Simulation summary

Calculations on Eu3Ni6Si2 (No. 229) with PBE+U yield a magnetic moment per atom of 2.0 μB per atom. With LDA, we obtain for VWSSe3 (P3m1) (remark: doubtful: it includes the strain energy of another functional's geometry) an E_f of -0.7 eV atom⁻¹. With PBEsol, we obtain for stannite Cu2ZnGeSe4 an E_f of -0.3 eV atom⁻¹. Calculations on SiGe2C (No. 160) with r2SCAN (remark: doubtful: it includes the strain energy of another functional's geometry) yield an E_f of 0.5 eV atom⁻¹.